Compound & Space group & Theory & Result \\
\hline
hexagonal LuCuO$_2$ & P6$_3$/mmc, No. 194 & HSE06 & calculated band gap 3.91 eV \\
tetragonal Pt$_5$TlSi & P4/mmm, No. 123 & r2SCAN & states at Fermi level with spin-orbit coupling 0.45 per eV per atom \\
triclinic C$_{20}$H$_{16}$Cu$_2$N$_4$O$_{21}$V$_8$ & P$\bar{1}$, No. 2 & r2SCAN+rVV10 & bulk over shear modulus 1.60; longitudinal sound speed 4.08 km/s; transverse sound speed 2.38 km/s; mean sound speed 2.64 km/s; Debye temperature 352 K; minimum lattice thermal conductivity 0.98 W/(m K) \\
cubic MgPdCuIn & F$\bar{4}$3m, No. 216 & r2SCAN & shear modulus 36.9 GPa; Young's modulus 99.5 GPa; Poisson ratio 0.35; density 7.93 g/cm³; hydrostatic bulk modulus 108 GPa; universal anisotropy index 3.5 \\
CdGa2I6 & R3 & r2SCAN+rVV10 & hole mass (in the ab plane) 1.5 m_e; hole mass (along c) 1.2 m_e \\
rhombohedral Sc$_2$CBi & R$\bar{3}$m, No. 166 & r2SCAN & field gradient Vzz (Bi) -78.8 ×10²¹ V/m²; field gradient's asymmetry (Bi) 0.00; quadrupole coupling size (Bi) 804 MHz; highest NQR line (Bi) 134 MHz \\
Ba6PdAgAu2 & R3 & r2SCAN & states at Fermi level with spin-orbit coupling 0.66 per eV per atom \\
Ca8Rh & Fm-3m & r2SCAN & energy of formation -0.14 eV per atom \\
triclinic Ca$_8$In$_3$ & P$\bar{1}$, No. 2 & r2SCAN & energy of formation -0.42 eV per atom \\
orthorhombic C$_{10}$H$_{12}$Br$_6$N$_4$O & Fdd2, No. 43 & HSE06 & calculated least direct gap 4.52 eV; calculated band gap with spin-orbit coupling 4.46 eV \\
Sr12Mn6O23 & P-1 & r2SCAN+U & effective density of valence states at 300 K 5.1e+20 per cm³; distance to the next valence band of its spin 0.30 eV; distance to the valence top of the other spin 0.06 eV \\
orthorhombic Li$_2$PdRhF$_8$ & Cmmm, No. 65 & r2SCAN & energy of formation -2.17 eV per atom \\
cubic MgRh$_2$Sn & Fm$\bar{3}$m, No. 225 & r2SCAN & volume 15.5 Å³ per atom \\
orthorhombic Sc$_2$Mg$_5$Zr & Amm2, No. 38 & r2SCAN & mean Bader basin volume (Sc) 18.0 Å³; mean Bader basin volume (Mg) 15.2 Å³; mean Bader basin volume (Zr) 68.9 Å³ \\
triclinic Fe$_2$RhIr$_6$ & P$\bar{1}$, No. 2 & r2SCAN & plasma frequency 2.65 eV; rms Fermi velocity 2.02 ×10⁵ m/s; resistivity times mean free path 15.4 ×10⁻¹⁶ Ω m²; lowest plasma frequency 2.48 eV; highest plasma frequency 2.80 eV; resistivity times mean free path along best axis 14.1 ×10⁻¹⁶ Ω m² \\
NiZn3 & Pm-3m & r2SCAN & reflectance (450 nm) 56 %; reflectance (550 nm) 47 %; reflectance (633 nm) 44 %; reflectance (650 nm) 42 % \\